First-principles data

Within HSE06 ΔSCF on r2SCAN+rVV10 geometries, a surface Hf atom (bonded to 5 O, and to N of the adsorbate; 0.8 Å below the adsorbate-free surface's top heavy atom) beside reacted SiH(NMe2)3 (split into C4H13N2Si (on Hf and O) and C2H6N (on Hf)) on bare monoclinic HfO2(001) (coverage 0.95 per nm²) (remark: its lab check passed, but had no case like this; the surface is metastable, as it has a lower form; other products may be lower; less sure for a transition metal in a compound) is found to have a XPS chemical shift of Hf 4f7/2 from the substrate component of -0.17 eV.
Within PBEsol ΔSCF on r2SCAN+rVV10 geometries, a Hf atom (in Cl2Hf; bonded to 2 Cl, and to 5 Ti of the surface) of reacted HfCl4 (split into Cl2Hf (on Ti) and 2 × Cl (on Ti)) on bare Ti(0001) (coverage 0.84 per nm²) (remark: not checked against measurements; other products may be lower; less sure for a transition metal in a compound) is found to have a shift in Hf 4f7/2 core ionisation energy (binding energy plus adsorbate-free surface work function) relative to hafnium attached to 4 Cl in HfCl₄ gas of -4.72 eV.